Simulation summary

(2×1)-reconstructed Si(100) carrying one H on every dimer atom, etch step (*O)(*Si)(*SiH)SiF + HF(g) → (*O)(*Si)SiF2 + *SiH2 (HF breaking the Si-Si dimer bond; O inserted in one of its back bonds), 1.18 nm^2 surface supercell; r2SCAN+rVV10; Si-F distance at the transition state (a bond that the reaction forms) 1.98 Å; Si-H distance at the transition state (a bond that the reaction forms) 1.96 Å; F-H distance at the transition state (a bond that the reaction breaks) 1.04 Å; Si-Si distance at the transition state (a bond that the reaction breaks) 2.97 Å; lower bound on the transition state's imaginary frequency 417 cm-1